Computed values

CH3C(C)CCCH3* → 2 CH3CC* on Ru(10-11) / r2SCAN+rVV10//rev-vdW-DF2 (remark: not checked against measurements) / ΔE of reaction with adsorbates at infinite separation -0.48 eV